Simulation summary

formula & symmetry & case & method & remark & density of states within about 0.4 eV of the Fermi energy [states/eV per atom] \\
\hline
cubic Laves phase TiCo$_2$ & - & substitutional Al impurity at the Co site, substitution level 1/16 & DFT-HSE06 & - & 0.841 \\
ordered W$_{0.8}$Mo$_{0.2}$ & #87 & substitutional Pb impurity at the Mo site, substitution level 1/5 & r2SCAN+rVV10 & - & 0.438 \\
V$_3$Ni & #223 & - & DFT (LDA) & - & 1.361 \\
HfCo2Al5 & I4/mmm & Au substituting for Co, 1 in 8 & DFT-HSE06 & - & 0.257 \\
Sc$_3$Rh$_2$In$_4$ & #174 & substitutional Cd impurity at the In site (12-fold site), substitution level 1/12 & optB86b-vdW & - & 0.577 \\
Y$_2$Zn$_5$Si & #11 & neutral interstitial O atom, 32-atom supercell & DFT-PBEsol & - & 0.350 \\
PtSn$_4$ & #68 & - & DFT-PBEsol & doubtful & 0.390 \\
Ge$_2$SbSe$_3$ & #2 & - & r2SCAN+rVV10 & - & 0.217 \\